Within PET-OMat-S (machine-learned potential), YScInN₃ (space group Cm) is found to have a lowest ω_opt(Γ) (< 0 if imaginary) of 92.66 cm-1.